C1 Ge1 in R3̄m, (101̄0) plane strained biaxially by +3%, remaining dimensions unchanged; r2SCAN; strain energy 27.94 meV atom⁻¹; mean in-plane stress σ∥ (positive = tensile) 11.39 GPa
As1 Cs2 F6 Rb1 in Fm3̄m, [110] axis strained uniaxially by -0.8%; PET-MAD-S 1.6 (machine-learned potential); strain energy 0.114 meV atom⁻¹; uniaxial stress (tension positive) -0.219 GPa
Ba1 Ga1 in R3̄m, [112̄0] axis strained uniaxially by -3%; HSE06; strain energy 6.169 meV atom⁻¹; uniaxial stress (tension positive) -1.894 GPa
Cd3HgS2Te2 in P3m1, +1% uniaxial strain along [0001]; r2SCAN+rVV10+SOC; strain energy 0.542 meV atom⁻¹; uniaxial stress (tension positive) 0.593 GPa
KNa2Au3SbP in R3m, -1.6% biaxial strain in the (0001) plane; PBEsol; strain energy 2.052 meV atom⁻¹; mean in-plane stress σ∥ (positive = tensile) -0.867 GPa
ZnSnP2 in P-4m2, -0.8% biaxial strain in the (001) plane; r2SCAN; strain energy 1.152 meV atom⁻¹; mean in-plane stress σ∥ (positive = tensile) -0.963 GPa
LaTiTaO6 in P-31c, +1% biaxial strain in the (0001) plane, other dimensions held; PET-OMAD-S (machine-learned potential); strain energy 2.702 meV atom⁻¹; mean in-plane stress σ∥ (positive = tensile) 2.952 GPa
cubic TiS₂ in Fd3̄m, (110) in-plane biaxial strain of -1.5%; PBEsol; strain energy 3.014 meV atom⁻¹; mean in-plane stress σ∥ (positive = tensile) -1.765 GPa
Br4 Cs3 Fr1 in Cmmm, (010) plane strained biaxially by -2.25%, remaining dimensions unchanged; r2SCAN+D3(BJ)-ATM; strain energy 6.014 meV atom⁻¹; mean in-plane stress σ∥ (positive = tensile) -0.946 GPa
WPtCd in P4/nmm, -3% biaxial strain in the (001) plane; MACE-MPA-0 (machine-learned potential); strain energy 31.73 meV atom⁻¹; mean in-plane stress σ∥ (positive = tensile) -10.61 GPa
rutile TiO2 in P42/mnm, +3.6% shear strain between [110] and [001]; SCAN+rVV10; strain energy 5.461 meV atom⁻¹; shearing stress (τ) 4.523 GPa
N2 Si1 in Pa3̄, (001) in-plane biaxial strain of +1.2%; MACE-MPA-0 (machine-learned potential); strain energy 3.836 meV atom⁻¹; mean in-plane stress σ∥ (positive = tensile) 6.608 GPa
Li1 S1 Tl1 in P3m1, under +2.25% shear between [0001] and [11̄00]; r2SCAN; strain energy 0.105 meV atom⁻¹; shearing stress (τ) 0.056 GPa
Ag1 H1 Se1 in Aem2, (100) in-plane biaxial strain of +3%; PET-OMat-S+D3(BJ) (machine-learned potential); strain energy 2.753 meV atom⁻¹; mean in-plane stress σ∥ (positive = tensile) 0.624 GPa
Br2 F1 La1 in P6₃/mmc, [112̄0] axis strained uniaxially by +1.5%; BEEF-vdW; strain energy 1.077 meV atom⁻¹; uniaxial stress (tension positive) 0.840 GPa
As2 In4 N1 P1 in Cm, [001] axis strained uniaxially by +1%; HISS+SOC; strain energy 0.794 meV atom⁻¹; uniaxial stress (tension positive) 0.994 GPa